Relaxed structures from a DFT study of the gas-phase silylation RhCl3 + Si2Cl6 → Rh(SiCl3)Cl2 + SiCl4

They can include metastable forms and fragments. Learned potentials proposed many of the starting structures.

The products' complex (9 Cl, 1 Rh and 2 Si atoms, singlet), relaxed in ωB97X-D3(BJ):
12
pbc="F F F"
Rh 0.986 -0.519 -0.662
Cl 3.051 -0.173 0.098
Cl 1.181 -2.738 -0.68
Cl -1.235 -0.622 -1.78
Cl 0.624 1.919 -1.005
Si -1.321 1.384 -1.37
Cl -1.992 2.366 -2.98
Cl -2.452 1.722 0.23
Si 0.495 -0.821 1.5
Cl -1.42 -1.538 1.6
Cl 1.634 -2.007 2.665
Cl 0.447 1.026 2.383

The reactants' complex (9 Cl, 1 Rh and 2 Si atoms, singlet), relaxed in ωB97X-D3(BJ):
12
pbc="F F F"
Rh 1.964 0.365 -0.671
Cl 2.686 1.857 -2.132
Cl 3.526 -1.082 -1.257
Cl 0.329 -0.471 -1.9
Cl 1.282 -1.242 1.126
Si -0.794 -1.195 0.979
Cl -1.418 -1.476 2.888
Cl -1.509 -2.711 -0.127
Si -1.413 0.952 0.335
Cl -2.371 1.818 1.898
Cl 0.324 2.08 0.135
Cl -2.606 1.104 -1.274
